First-principles data

## reaction MoCp(CO)2(NO)* → Mo(CO)2(NO)* + (Cp)* on Mo(321) precovered with 10.8 NH per nm², slab cell with a surface area of 1.67 nm²
rev-vdW-DF2 results
remark: this method missed its lab check on clean surfaces' barriers; the barrier may be far too high, as the path may not begin at the reactant's lowest pose; only an estimate, as no saddle converged; it binds differently on the clean surface; the clean surface's value is doubtful
difference in gas-referenced transition-state energy between the covered and clean surfaces (covered − clean): 5.34 eV

## conversion of adsorbed CH3CH2OH to adsorbed CH3CHOH plus adsorbed hydrogen on Ru(0001) covered beforehand by 0.6 p-cymene per nm², 1.59 nm² cell, cymene: p-cymene
RPBE//rev-vdW-DF2 results
remark: the clean surface's cell may differ in width
difference in gas-referenced transition-state energy between the covered and clean surfaces (covered − clean): 0.12 eV

## CH3CH(CH3)OH(ad) → CH3CH(CH3)O(ad) + H(ad) on Cp/Rh(111) (Cp precoverage 1.9 × 10¹⁴ cm⁻²), slab cell with a surface area of 1.57 nm²
optB88-vdW//rev-vdW-DF2 results
remark: the same calculation in rev-vdW-DF2 missed its lab check on clean surfaces' barriers; the clean surface's cell may differ in width
difference in gas-referenced transition-state energy between the covered and clean surfaces (covered − clean): -0.12 eV

## reaction Ir(C2H4)2(acac)* → Ir(C2H4)2* + acac* on Ir(111) precovered with 15.5 Zn per nm², 1.61 nm² cell, acac: acetylacetonate
RPBE//rev-vdW-DF2 results
remark: the barrier may be far too high, as the path may not begin at the reactant's lowest pose; the saddle is mainly another motion than the bond's breaking; it binds differently on the clean surface
difference in gas-referenced transition-state energy between the covered and clean surfaces (covered − clean): 1.60 eV